r2SCAN-D4//ωB97X-D3(BJ) gives the gas-phase dissociative electron attachment e⁻ + SH(NMe2) → S(NMe2) + H⁻ (remark: not checked against measurements) a thermochemical threshold energy at 0 K of 2.09 eV. ωB97M-V//ωB97X-D3(BJ) gives neutral loss of CH₃ on electron ionization of gaseous CH₃CF₂ (products: CF₂⁺ + CH₃ + 2 e⁻) (parent molecule: 1,1-difluoroethyl radical) (remark: not checked against measurements) a thermochemical threshold energy at 0 K of 13.88 eV. CCSD(T)//ωB97X-D3(BJ) predicts that the gas-phase ion-pair formation e⁻ + Ir(CO)(PF3) → Ir(PF3)⁻ + CO⁺ + e⁻ (remark: not checked against measurements; includes a large, rough spin-orbit shift; a ground state's spin is unsure) has a thermochemical threshold energy at 0 K of 14.44 eV. ωB97M-V//ωB97X-D3(BJ) gives H atom elimination from GaHFCl upon gas-phase electron capture to leave the GaFCl⁻ anion (remark: not checked against measurements) a thermochemical threshold energy at 0 K of 0.28 eV. CCSD(T)//ωB97X-D3(BJ) gives ion-pair production in the gas phase (e + FeBr₂ → FeBr⁺ + Br⁻ + e) (remark: not checked against measurements) a thermochemical threshold energy at 0 K of 8.70 eV. PBE0-D3(BJ)//ωB97X-D3(BJ) predicts that the electron-induced loss of a singly charged iodine cation from gas-phase CoI₂ leaving neutral CoI and 2 free electrons (remark: not checked against measurements; includes a large, rough spin-orbit shift) has a thermochemical threshold energy at 0 K of 13.36 eV. PBE0-D3(BJ)//ωB97X-D3(BJ) gives dissociative electron ionisation of isolated Si₂HCl₅ (products: SiCl₃, SiHCl₂⁺, 2 e⁻) (parent molecule: pentachlorodisilane) (remark: not checked against measurements) a thermochemical threshold energy at 0 K of 11.05 eV. PBE0-D3(BJ)//ωB97X-D3(BJ) predicts that the gas-phase dissociative electron attachment e⁻ + 4-MeOC6H4NH2 → C6H6N (SMILES Nc1cc[c]cc1) + OCH3⁻ (parent molecule: 4-methoxyaniline) (remark: not checked against measurements) has a thermochemical threshold energy at 0 K of 2.77 eV.